| formula | space group | case | method | remark | result | experimental value |
|---|---|---|---|---|---|---|
| FeNiSi₂O₆ | No. 148 | - | GGA-PBE | - | density ρ 4.073 g/cm³; average nearest-neighbor distance ⟨dNN⟩ 1.704 Å; cell length a 5.045 Å; c-axis lattice parameter 14.80 Å; avg. NN distance at the Si site (3 neighbors) 1.600 Å | - |
| NiHg₄ | No. 229 | under an applied pressure of 4.5 GPa | PET-OMat-S (machine-learned potential) | - | atomic volume 22.1 A^3/atom | - |
| InGa₃As₄ | No. 38 | (001) in-plane biaxial strain of +3% | r²SCAN | - | cell length a 4.210 Å; b 8.422 Å; c-axis lattice parameter 11.24 Å; density ρ 5.197 g/cm³; average nearest-neighbor distance ⟨dNN⟩ 2.502 Å; shortest As–neighbor distance in the first coordination shell 2.467 Å | - |
| HfZrO4 | I41/a | - | GGA-PBE | doubtful: it includes the strain energy of another functional's geometry | E − E(Pmmn) -0.52 meV per atom | - |
| Mn₂TeO₆ | No. 136 | uniaxial ε_[110] = -3%, ε⊥ = 0 | GGA-PBEsol | - | average nearest-neighbor distance ⟨dNN⟩ 1.911 Å; shortest Mn–neighbor distance in the first coordination shell 1.883 Å; maximum distance from Mn to its first-shell neighbors 1.951 Å | - |
| Zr₂CSi | No. 59 | - | PET-MAD-S 1.6 (machine-learned potential) | without LO-TO splitting | highest optical phonon frequency at Γ 569 1/cm | - |
| Ta₄CN₂ | No. 139 | - | PET-MAD-S 1.6 (machine-learned potential) | - | softest optical mode frequency at q = 0 (negative if unstable) 21.16 1/cm | - |
| Al₂Ru | No. 164 | - | GGA-PBEsol | - | density ρ 5.833 g/cm³; average nearest-neighbor distance ⟨dNN⟩ 2.539 Å; cell length a 2.859 Å; c-axis lattice parameter 6.236 Å; avg. NN distance at the Ru site (12 neighbors) 2.699 Å | Al2Ru (Fddd): density = 6.206 g/cm³ (X-ray) |
| Al₃SbAs₂ | No. 156 | (0001) in-plane biaxial strain of -1.5% | LDA | - | atomic volume 23.7 A^3/atom | - |
| Ag2InSbO5 | P4mm | - | CHGNet 0.3.0 (machine-learned potential) | - | softest optical mode frequency at q = 0 (negative if unstable) 23.01 1/cm | - |
| AlInO₃ | No. 161 | - | LDA | without LO-TO splitting | highest optical phonon frequency at Γ 688 1/cm | - |
| GeFe₂O₄ | No. 141 | - | PBE+U | - | cell length a 6.040 Å; c-axis lattice parameter 8.510 Å | - |
| manganese selenate | No. 63 | - | HSE06 | not the ground state | max. atomic spin moment ms 4.156 μB | ordered moment = 4.76 μB (α, NiSO4 type, for Mn, 5 K, neutron diffraction) |
| B₃N₂P | No. 12 | - | PET-OMat-S (machine-learned potential) | doubtful: it includes the strain energy of another functional's geometry | ΔHf -0.54 eV atom⁻¹ | - |
| Ni₅Pd | No. 164 | - | EAM (force field) | without LO-TO splitting | highest optical phonon frequency at Γ 304 1/cm | - |
| L21 MnFe₂Al | - | in the VFe₂Al lattice | GGA-PBEsol | - | ⟨vF⟩ 1.228 10⁵ m/s; max. atomic spin moment ms 2.259 μB | - |